formula  case  theory  remark  lower bound on the transition state's imaginary frequency [cm-1]
amorphous Si2N2O surface with 1.7 NH2/nm², 3.4 OH/nm² and 3.4 NH/nm²  etch step (*NH)2(*O)Si(OH) + H2O(g) + H2O(g) → (*NH)2Si(OH)2 + *OH + H2O(g) (H2O breaking the Si-O back bond, with a second H2O as the proton's relay), at the Si atom initially bonded to two O (1.62, 1.66 Å) and two N (1.70, 1.73 Å), 1.66 Å bond cleaved, 1.18 nm² surface cell  r2SCAN+rVV10  one patch of a glass that a learned potential made; one site of one small amorphous model; the surface is metastable, as it has a lower form  252
Si(110), with one H on each top Si atom  etch step (*Si)Si(OH)3 + HF(g) → *SiH + SiF(OH)3(g) (HF breaking the last Si-Si back bond; once the site has reacted with 2 H2O), 1.25 nm² cell  r2SCAN+rVV10  so low a frequency is only rough  129
β-Si3N4(0001) with 6.0 × 10¹⁴ F/cm² and 6.0 × 10¹⁴ NH/cm²  etch step (*N)SiF3 + H(g) → *N• + SiHF3(g) (H• breaking the last Si-N back bond, from the Si side; once the site has reacted with 2 HF), supercell cross-section 1.50 nm²  r2SCAN+rVV10  so low a frequency is only rough  61
pristine GaN(10-10)  etch step *GaCl2 + Cl2(g) → *GaCl2-Cl + Cl (on 1 N), where Cl is shared with Ga (Cl2 splitting its Cl-Cl bond; once the site has reacted with 2 Cl2), supercell cross-section 0.99 nm²  r2SCAN+rVV10  the reference surface relaxed to a lower form; the saddle covers only a later part of the step; the site starts with other ligands than the equation's; so low a frequency is only rough  38
H-covered Si0.5Ge0.5(100) surface (2×1, 1 H on each dimer atom)  etch step (*Ge)(*Si)(*SiH)GeF + HF(g) + H2O(g) → (*Ge)(*SiH)GeF2 + *SiH + H2O(g) (HF breaking the Ge-Si back bond, with H2O as the proton's relay), initial d(Ge–F) = 1.77 Å, d(Ge–Si) = 2.40 and 2.47 Å, d(Ge–Ge) = 2.44 Å at the reacting Ge, cleaved bond 2.40 Å, cell area 1.22 nm²  r2SCAN+rVV10  one random arrangement of the alloy  795
hydroxylated α-Al2O3(0001), with 15.3 bridging OH per nm²  reaction O-AlMeCl* + H2O2 → O-AlCl(OMe)* + H2O (oxidant's insertion; following O-H* + AlMe2Cl → O-AlMeCl* + CH4; the grafted Al is bonded to one O and two OH of the surface), 1.37 nm² cell  r2SCAN+rVV10  a structure isn't fully relaxed  315
bare monoclinic HfO2(-111)  reaction InMe2* → InMe* + Me* (further dissociation; following InMe3 → InMe2* + Me*; the grafted In is bonded to two O of the surface), slab area 1.31 nm² per cell  r2SCAN+rVV10  so low a frequency is only rough  114
α-cristobalite SiO2(101) surface with 4.9 single silanol groups/nm²  reaction O-Ta(OEt)4* + H2O → O-Ta(OH)(OEt)3* + EtOH (co-reactant's ligand exchange; following O-H* + Ta(OEt)5 → O-Ta(OEt)4* + EtOH; the grafted Ta is bonded to one O and one OH of the surface), slab area 1.63 nm² per cell  r2SCAN+rVV10  so low a frequency is only rough  73
monolayer WSe2  etch step ClF3(g) → ClF2 (near the surface, with no covalent bond to it) + F (on 1 Se), where the ClF2 is held as an anion (ClF3 breaking its Cl-F bond), supercell cross-section 1.51 nm²  r2SCAN+rVV10  so low a frequency is only rough  60